compound & space group & theory & remark & formation energy from the elements [eV atom⁻¹] \\
\hline
CsGaSbH & P3m1 & RPA@r2SCAN & - & -0.40 \\
LaTiNi2 & Amm2 & MACE-MPA-0 (machine-learned potential) & doubtful: it relaxed to a cell whose proportions differ from the given one's by over 8% & -0.18 \\
LuSbSe & I4/mmm & r²SCAN & - & -1.34 \\
HfZrAuZn & P4mm & r2SCAN+SOC & - & -0.38 \\
Ca3Te2Se & Immm & r²SCAN & - & -2.04 \\
Ir2CoAl4 & R-3m & HSE & - & -0.80 \\
CeAu2Mg & Fm-3m & GGA-PBEsol & - & -0.62 \\
Heusler MgNi2Sb & - & GGA-PBEsol & - & -0.25 \\
In3BNSb3 & R3m & GGA-PBEsol & - & 0.38 \\
SrAlGaPo4 & I222 & HSE & - & -0.71 \\
Cs2Li3At5 & C2/m & optB88-vdW & - & -1.44 \\
TaWIr6 & P-6m2 & HSE & - & -0.64 \\